DFT results

With r2SCAN+rVV10, we obtain for cubic AuBiCs2F6 (No. 225) a magnetic moment per atom of 0.0 μB per atom.
Calculations on orthorhombic Ga12PtRh4 (No. 38) with DFT-r2SCAN yield a theoretical E_gap of 0.0 eV.
Calculations on hexagonal GaTi4CN2 (No. 194) with DFT-r2SCAN yield a calculated density of 5.50 g/cm³, an energy above the lowest-energy combination of other phases of 11 meV atom⁻¹, an energy of cohesion of 6.25 eV per atom and a D(E_F) of 0.51 per eV per atom.
With DFT-r2SCAN, we obtain for tetragonal CdLi2SiO4 (No. 111) a magnetic moment per atom of 0.0 μB per atom.
With DFT-r2SCAN, we obtain for orthorhombic Mn3CuNaSe4 (No. 25) a volume per atom of 24 Å3/atom.
Calculations on orthorhombic ReCeB2 (No. 62) with DFT-r2SCAN yield a volume per atom of 13 Å3/atom.
Calculations on hexagonal CdK6O4 (No. 186) with DFT-r2SCAN yield a calculated density of 3.18 g/cm³ and an energy of cohesion of 2.86 eV per atom.
Calculations on orthorhombic Na2TeO3 (No. 36) with DFT-r2SCAN yield a theoretical E_gap of 3.7 eV.